Computed values

With r2SCAN+rVV10 on r2SCAN geometries, we obtain for mode I cleavage on (01-12) in SiC in P6_3mc, no. 186 (4H polytype, a cut that shares one atomic plane's atoms between the two sides, with C outermost on both sides) (remark: not checked against measurements; this cut was chosen for its relaxed work, and a flat one may break fewer bonds) a rigid-block cohesive strength estimated at the separation of maximum traction in r2SCAN of 77.5 GPa. Calculations on mode I cleavage on (311) in MgO in Fm-3m, no. 225 (cut between atomic planes 0.63 Å apart, with O outermost on one side and Mg on the other) with PBEsol on rescaled r2SCAN geometries (remark: not checked against measurements) yield a rigid-block cohesive strength estimated at the separation of maximum traction in r2SCAN of 39.1 GPa.